Simulation summary

crystal, symmetry, case, theory, density of states within about 0.4 eV of the Fermi energy [states/eV per atom]
Au9Ba3Sn2, C2/m, -, optPBE-vdW, 0.351
Hf2NbTe6, -, "neutral Te vacancy (next to 3 Hf) in a sheet, 27-atom cell", optB88-vdW, 0.437